Computed values

Crystal	Symmetry	Theory	Electrons per atom (filled shells, Au 5d)	Band centre from the Fermi level (filled shells, Au 5d) [eV]
tetragonal MgAu4	I4/m, tetragonal	DFT-r2SCAN	9.8	-4.56